First-principles data

PBEsol ΔSCF on r2SCAN+rVV10 geometries gives a surface Ni atom (bonded to 4 Si, and to I and Hf of the adsorbate; 0.3 Å above the adsorbate-free surface's top heavy atom) beside intact adsorbed HfI4 on bare NiSi (010) substrate (Pnma axes, b < a, c) (surface concentration Γ = 0.89 nm⁻²) (remark: its lab check passed, but had no case like this; the thin slab distorts; the surface is metastable, as it has a lower form; partly dissociated, with a bond stretched by over 18%; its calibration, in a metal, may not carry over; at best metastable, as a reacted form is lower) a Ni 2p3/2 BE (vs. EF, one-point calibration to experiment) of 853.06 eV.